First-principles data

According to MS-PBEl, AuLi2 (Immm) has a mean density of states in a window of roughly ±0.2 eV centred on E<sub>F</sub> of 0.268 states/eV per atom and an average v<sub>F</sub> of 8.229 10⁵ m/s.